DFT results

r²SCAN+rVV10 run on WO3 with an amorphous structure, reaction W-O + HBr → W-Br + H-O of one molecule with one W-O bond, empty glass, r(W–O) = 1.76 Å, one bond chosen for a low product energy, attacked WO_5, leaving OW_2, angle to the bond 126° (remark: a learned potential made the glass; its cells are open ones, with large voids) finished: Bader charge of the attacked W = 2.94 e, Bader charge of the leaving O = -1.01 e